Simulation summary

Si, Sn_Si–C_i, charge -1, spin 1/2, about Cs symmetry, nucleus: C with 3 Si at 1.76 to 1.79 Å, part of the defect, 1.76 Å from the atom with the most spin by HSE06 (remark: probably depends on the cell's size) -> smallest-magnitude principal component of the carbon-13 HFC tensor -1.27 MHz, intermediate-magnitude principal value of the ¹³C hyperfine tensor 1.86 MHz, ¹³C hyperfine principal value A_zz (largest in magnitude) -2.09 MHz, core spin-polarisation contribution to the ¹³C Fermi contact term -0.21 MHz
4H-SiC (P63mc), Ti on Si's site next to a vacancy of C, 4H polytype, charge -1, spin 1/2, on the hexagonal site of C and the quasi-cubic site of Si, about Cs symmetry, nucleus: C with 4 Si at 1.86 to 1.89 Å, 3.61 Å from the atom with the most spin, mean of 2 alike by HSE06 -> smallest-magnitude principal component of the carbon-13 HFC tensor 4.10 MHz, intermediate-magnitude principal value of the ¹³C hyperfine tensor 4.43 MHz, ¹³C hyperfine principal value A_zz (largest in magnitude) 9.49 MHz, core spin-polarisation contribution to the ¹³C Fermi contact term -1.39 MHz